First-principles data

When trigonal Ni-Cu-Ga compound NiCuGa (P3m1) (at the lattice parameters of NiCuAl) is calculated with RPBE, the density of states N(E) averaged over approximately EF ± 0.2 eV is 0.549 states/eV per atom and the mean carrier speed at the Fermi energy is 4.861 10⁵ m/s.